[PBEsol] Ti2Co3CuGa2 intermetallic (#224): ρ = 8.11 g cm⁻³, E_hull (compound itself excluded from the hull) = 25 meV per atom, Fermi-level density of states = 0.47 per eV per atom
[r2SCAN+rVV10] FeScSe3 (P-1): ρ = 4.68 g cm⁻³, E_hull (compound itself excluded from the hull) = 35 meV per atom, cohesive energy E_c = 4.59 eV/atom
[r2SCAN] V2Cr3Si (P2/m): ρ = 6.41 g cm⁻³, E_hull (compound itself excluded from the hull) = 213 meV per atom, cohesive energy E_c = 4.16 eV/atom, Fermi-level density of states = 0.83 per eV per atom
[r2SCAN+U] V3O4 (P2/c): ρ = 4.85 g cm⁻³, E_hull (compound itself excluded from the hull) = 47 meV per atom
[r2SCAN+rVV10] indium bismuth selenide In5BiSe (#156): ρ = 7.07 g cm⁻³, E_hull (compound itself excluded from the hull) = 48 meV per atom, cohesive energy E_c = 2.79 eV/atom, Fermi-level density of states = 0.31 per eV per atom
[r2SCAN] Tb3Cr3Ge2Te2 (#99): ρ = 7.45 g cm⁻³, Fermi-level density of states = 0.419 per eV per atom
[r2SCAN] YAsO4 (#63): ρ = 4.36 g cm⁻³, E_hull (compound itself excluded from the hull) = 105 meV per atom, cohesive energy E_c = 5.57 eV/atom [measured: YAsO4 (chernovite (zircon type), I41/amd): density = 4.85 g/cm³]
[r2SCAN+rVV10] WBi3 intermetallic (#10): ρ = 11.37 g cm⁻³, E_hull (compound itself excluded from the hull) = 61 meV per atom, cohesive energy E_c = 3.95 eV/atom, Fermi-level density of states = 0.30 per eV per atom
[r2SCAN+rVV10] calcium zirconium oxide Ca3ZrO5 (#12): ρ = 3.64 g cm⁻³, E_hull (compound itself excluded from the hull) = 68 meV per atom, cohesive energy E_c = 6.41 eV/atom
[r2SCAN] strontium chromium nitride SrCr4N4 (#87): ρ = 5.89 g cm⁻³, E_hull (compound itself excluded from the hull) = 124 meV per atom, cohesive energy E_c = 4.60 eV/atom, Fermi-level density of states = 0.35 per eV per atom
[r2SCAN] LiB2H7 (C2): ρ = 0.66 g cm⁻³, E_hull (compound itself excluded from the hull) = 58 meV per atom, cohesive energy E_c = 3.24 eV/atom
[r2SCAN+rVV10] Bi2SiS5 (#19): ρ = 4.83 g cm⁻³, E_hull (compound itself excluded from the hull) = 54 meV per atom, cohesive energy E_c = 3.67 eV/atom
[PBEsol] TiNb4Te2S6 (P63/mmc): ρ = 5.95 g cm⁻³, Fermi-level density of states = 0.25 per eV per atom
[r2SCAN+U] barium iron oxide Ba12Fe14O33 (#82): ρ = 4.36 g cm⁻³, E_hull (compound itself excluded from the hull) = 42 meV per atom
[r2SCAN+rVV10] Sc2ZrSiP2S12 (P-1): ρ = 2.74 g cm⁻³, cohesive energy E_c = 4.66 eV/atom
[r2SCAN+rVV10] AgCu2AsO4 (#15): ρ = 6.19 g cm⁻³, E_hull (compound itself excluded from the hull) = 66 meV per atom, cohesive energy E_c = 4.08 eV/atom
[r2SCAN] beryllium molybdenum oxide BeMoO3 (#14): ρ = 5.50 g cm⁻³, E_hull (compound itself excluded from the hull) = 69 meV per atom, cohesive energy E_c = 5.98 eV/atom
[r2SCAN] silver niobium sulfide AgNbS3 (#144): ρ = 4.53 g cm⁻³, E_hull (compound itself excluded from the hull) = 36 meV per atom, cohesive energy E_c = 4.38 eV/atom
[r2SCAN+rVV10] Mo2OBr2Cl4 (P-1): ρ = 4.04 g cm⁻³, E_hull (compound itself excluded from the hull) = 11 meV per atom, cohesive energy E_c = 3.75 eV/atom
[r2SCAN+rVV10] Zn3Sb2As4 (#98): ρ = 5.88 g cm⁻³, E_hull (compound itself excluded from the hull) = 101 meV per atom, cohesive energy E_c = 2.60 eV/atom
[r2SCAN+rVV10] neodymium palladium hydride NdPd3H4 (#44): ρ = 8.91 g cm⁻³, E_hull (compound itself excluded from the hull) = -17 meV per atom, Fermi-level density of states = 0.22 per eV per atom
[r2SCAN+rVV10] NbNi3Se5 (P21/m): ρ = 6.82 g cm⁻³, E_hull (compound itself excluded from the hull) = 33 meV per atom, cohesive energy E_c = 4.45 eV/atom, Fermi-level density of states = 0.32 per eV per atom
[r2SCAN+rVV10] Y2Cu3As4 (P4/nmm): ρ = 6.88 g cm⁻³, E_hull (compound itself excluded from the hull) = 58 meV per atom, cohesive energy E_c = 4.49 eV/atom, Fermi-level density of states = 0.26 per eV per atom
[r2SCAN] hafnium tungsten oxide HfWO4 (#14): ρ = 10.40 g cm⁻³, E_hull (compound itself excluded from the hull) = 25 meV per atom, cohesive energy E_c = 7.21 eV/atom, Fermi-level density of states = 0.07 per eV per atom